tetragonal Ni<sub>2</sub>AuIn (P4/mmm) | MACE-MPA-0 (machine-learned potential) | bulk modulus B: 136 GPa
InGa3SbAs3 (P1) | DFT-PBEsol | bulk modulus B: 60 GPa
rhombohedral Ti<sub>3</sub>Co<sub>4</sub>Pt (R-3m) | DFT-r2SCAN | bulk modulus B: 216 GPa
trigonal MgCd<sub>5</sub>S<sub>3</sub>Te<sub>3</sub> (P3m1), at the lattice parameters of MgHg<sub>5</sub>S<sub>3</sub>Te<sub>3</sub> | PET-OMAD-S (machine-learned potential) | bulk modulus B: 43 GPa
hexagonal CoPtNi<sub>6</sub> (P-6m2) | PET-OMat-S (machine-learned potential) | bulk modulus B: 203 GPa
rhombohedral NiGeO<sub>3</sub> (R-3), ordering with R-3 symmetry, 62% of pairs unlike | DFT-PBEsol (remark: not the ground state) | bulk modulus B: 192 GPa
Zn2SnPbAs2Sb2 (Ama2) | PET-OMAD-S (machine-learned potential) | bulk modulus B: 48 GPa
TiV2Cr (Immm) | MACE-MPA-0 (machine-learned potential) | bulk modulus B: 152 GPa
monoclinic Zn<sub>3</sub>Hg<sub>5</sub>S<sub>8</sub> (Pm) | PET-OMAD-S (machine-learned potential) | bulk modulus B: 64 GPa
cubic Pb<sub>6</sub>SiSe<sub>8</sub> (F-43m) | MACE-MPA-0 (machine-learned potential) | bulk modulus B: 12 GPa
rhombohedral In<sub>4</sub>AlP<sub>4</sub>As (R3m) | PET-OMAD-S+D3(BJ) (machine-learned potential) | bulk modulus B: 71 GPa
Lu5TiZn6 (Immm) | MACE-MPA-0 (machine-learned potential) | bulk modulus B: 63 GPa
CaZn2Ga (R-3m) | DFT-HSE06 | bulk modulus B: 45 GPa
cubic MgSn<sub>3</sub>N<sub>4</sub> (Pm-3m) | DFT-PBEsol | bulk modulus B: 163 GPa
cubic LiNbOsSn (F-43m) | optB88-vdW | bulk modulus B: 168 GPa
rhombohedral Ta<sub>7</sub>Ni<sub>6</sub> (R-3m) | PET-OMat-S (machine-learned potential) | bulk modulus B: 201 GPa